Calculated properties

[PBE+D3(BJ)] trigonal NbWS3Se in P3m1, As_S center (site 3 of 3), 8.33% As (remark: doubtful): DOS within ~0.4 eV of EF = 0.492 states/eV per atom
[PBEsol] LaNi2Ge2 in I4/mmm: DOS within ~0.4 eV of EF = 0.740 states/eV per atom
[LDA] hexagonal EuAgAs in P6_3/mmc (remark: doubtful): DOS within ~0.4 eV of EF = 1.030 states/eV per atom, spin polarisation near the Fermi level = 78.88 %
[r2SCAN] trigonal SnGeSi in P3m1: DOS within ~0.4 eV of EF = 0.041 states/eV per atom
[PBE] rhombohedral SiSn in R3m, Ga_Si center (site 5 of 5), 20% Ga: DOS within ~0.4 eV of EF = 0.249 states/eV per atom
[PBE] orthorhombic Ru2Br3I3 in Amm2, Te_I center (site 2 of 2), 8.33% Te: DOS within ~0.4 eV of EF = 0.692 states/eV per atom
[rev-vdW-DF2] SnGe in F-43m: DOS within ~0.4 eV of EF = 0.075 states/eV per atom
[revPBE] tetragonal MnCoFeNi5 in P4/mmm: DOS within ~0.4 eV of EF = 1.218 states/eV per atom, spin polarisation near the Fermi level = -44.63 %, largest single-site spin moment (m_max) = 2.987 μ_B